monoclinic Li₂Ni₂(SO₄)₃ (space group Cc) was studied in r2SCAN+U, where its volume equals 11.2 Å³/atom. Within r2SCAN+rVV10, cubic Th₃Ni₃Sb₄ (space group I-43d) is found to have a volume of 22.0 Å³/atom. triclinic (CSF₄)(C₂F₄)₅ (space group P1) was studied in rev-vdW-DF2, where its volume equals 13.6 Å³/atom. tetragonal Cd₂GeSiP₄ (space group I-4) was studied in r²SCAN, where its volume equals 21.8 Å³/atom. hexagonal W₄Pd₂C₃ (space group P6₃/mmc) was studied in r²SCAN, where its volume equals 12.1 Å³/atom. Within r2SCAN+rVV10, monoclinic Cu₁₆Cd₈Sn₇MoTe₂₄Se₇F (space group Cm) is found to have a volume of 28.2 Å³/atom. Within r²SCAN, orthorhombic Cu₃SeBr₂ (space group Imm2) is found to have a volume of 22.0 Å³/atom. tetragonal CuMnTeO₆ (space group P4₂nm) was studied in r2SCAN+U, where its volume equals 10.4 Å³/atom.